Calculated properties

r2SCAN+rVV10 run on short-circuited W(110)/Hf0.5Zr0.5O2(001)/W(110) capacitor with a polar Pca2_1 film, 8 cation planes thick, ordered alloy, bcc W strained to fit the film, abrupt single-domain model, polarization counted from cubic fluorite, with Sc in place of all the outermost cations and 1/2 O removed for each outermost cation at its top interface (remark: not checked against measurements) finished: Δ[(φn,top + φn,bottom)/2] between polarization states (up − down) = -1.12 eV, excess energy of the P↑ state over the P↓ state = -0.31 J m-2, voltage on the top electrode that equalizes the depths of the two ferroelectric wells, to first order = 0.32 V
HSE06 ΔSCF on r2SCAN+rVV10 geometries run on fluorinated monoclinic HfO2(001), with 7.6 bridging F per nm², surface Hf atom (bonded to 4 O and 2 F, and to F of the adsorbate; 1.0 Å below the adsorbate-free surface's top heavy atom) beside reacted MoF6 (split into F5Mo (on Hf and O) and F (on Hf)), coverage 0.95 per nm² (remark: its lab check passed, but had no case like this; one of several forms of this termination; the surface is metastable, as it has a lower form; other products may be lower; less sure for a transition metal in a compound) finished: ΔEB(Hf 4f7/2) relative to the substrate line = 0.17 eV
r2SCAN+rVV10//rev-vdW-DF2 run on elementary step MoO2F2* → MoOF2* + O* on C2H5-covered Mo(110) with 3.6 preadsorbed C2H5 per nm², lateral cell area: 1.12 nm² (remark: the same calculation in rev-vdW-DF2 missed its lab check on clean surfaces' barriers; the layer rearranges into a higher form than its reference, and a lower one may exist) finished: energy barrier for the surface reaction from the adsorbed initial state = 0.27 eV, apparent activation energy relative to the gas-phase reactant = -4.18 eV
PBEsol ΔSCF on r2SCAN geometries run on indium phosphide, H–B complex (H_i–B_In), charge -1, atom: P with 3 In at 2.52 Å, 2.3 Å from the defect (remark: such values missed their lab check, which had only other elements; one k-point can split like atoms by about 0.3 eV) finished: P 2p core-level shift (CLS) referenced to the ideal bulk crystal = -0.76 eV